Simulation summary

Within PBEsol, SnGeO$_4$ in P2$_1$/c is found to have a lattice parameter along the a axis of 4.908 Å, a cell parameter along the b axis of 4.911 Å, a c-axis length of 4.930 Å, a density of 7.149 g/cm³, an average nearest-neighbor distance of 1.920 Å and a conventional unit cell angle β of 93.36 °.